With rev-vdW-DF2, we obtain for the sublimation Al2(NHtBu)2(NMe2)4(s) → Al2(NHtBu)2(NMe2)4(g) (P21/c phase, molecular solid, 2 formula units in each primitive cell) (remark: this method missed its lab check on differences between like compounds; probably too high, as the crystal has no thermal expansion or disorder) an entropy of sublimation at 298 K and 1 bar of 244 J/(mol K).

Calculations on the sublimation 1/2 Hf2(C8H14NO2)2(OiPr)6(s) → HfC17H35NO5(g) (C8H14NO2 has SMILES COCCN=C(C)C=C(C)[O-]) (molecular solid of P-1 symmetry, primitive cell containing 1 formula unit, packing assumed from the corresponding zirconium compound) with rev-vdW-DF2 (remark: this method missed its lab check on differences between like compounds; probably too high, as the crystal has no thermal expansion or disorder) yield an entropy of sublimation at 298 K and 1 bar of 314 J/(mol K).

Calculations on solid Mn(C5H4I)(CO)3 (C5H4I has SMILES Ic1cc[cH-]c1) (P212121 molecular crystal, primitive cell of 4 formula units) with rev-vdW-DF2 (remark: this method missed its lab check on differences between like compounds; probably too high, as the crystal has no thermal expansion or disorder; a very soft mode may overstate the entropy and pressure) yield an entropy of sublimation at 298 K and 1 bar of 214 J/(mol K).

With rev-vdW-DF2, we obtain for solid Sr(C9H10BN6)2 (C9H10BN6 has SMILES c1cnn([BH-](n2cccn2)n2cccn2)c1) (molecular crystal, space group P21/c, 4 formula units per primitive cell) (remark: this method missed its lab check on differences between like compounds; probably too high, as the crystal has no thermal expansion or disorder) an entropy of sublimation at 298 K and 1 bar of 272 J/(mol K).

Calculations on the process 2 HgI2(cr) → Hg2I4(g) (structure: layered, space group: P42/nmc, formula units per primitive cell: 2) with rev-vdW-DF2 (remark: this method missed its lab check on differences between like compounds; probably too high, as the crystal has no thermal expansion or disorder; the volume may be wrong, to judge by measurements) yield an entropy of sublimation at 298 K and 1 bar of 215 J/(mol K).

With rev-vdW-DF2, we obtain for solid Pb(C6H12NS2)2 (C6H12NS2 has SMILES CCN(C(=S)[S-])C(C)C) (C2/c phase, molecular solid, 2 formula units in each primitive cell) (remark: this method missed its lab check on differences between like compounds; probably too high, as the crystal has no thermal expansion or disorder; a very soft mode may overstate the entropy and pressure) an entropy of sublimation at 298 K and 1 bar of 261 J/(mol K).

Calculations on crystalline Mn(C11H12N)(CO)3 (P-1 phase, molecular solid, 2 formula units in each primitive cell) with rev-vdW-DF2 (remark: this method missed its lab check on differences between like compounds; probably too high, as the crystal has no thermal expansion or disorder) yield an entropy of sublimation at 298 K and 1 bar of 224 J/(mol K).

With rev-vdW-DF2, we obtain for solid AlCe(OtBu)7 (molecular crystal, space group R3, 1 formula unit per primitive cell) (remark: this method missed its lab check on differences between like compounds; probably too high, as the crystal has no thermal expansion or disorder) an entropy of sublimation at 298 K and 1 bar of 256 J/(mol K).